crystal & symmetry & method & formation enthalpy [eV per atom] \\
\hline
BaSrGa₁₀ & P6/mmm, #191 & PET-OMAD-S (machine-learned potential) & -0.27 \\